Computed values

We ran r2SCAN on the recoil ejection of O from the surface of fluorinated monoclinic HfO2(001) with 7.6 bridging F per nm² (kick 25° from the outward normal at a random open azimuth to the O atom, which has 2 O-Hf bonds to the surface and lies 0.21 Å below the highest atom, 1.06 nm² cell at 0 K) and found that its mean length of its O-Hf bonds to the surface (before the kick) is 1.94 Å, its Bader charge of the kicked O (before the kick) is -1.17 e and its mean Bader charge of the Hf bonded to it (before the kick) is 2.65 e.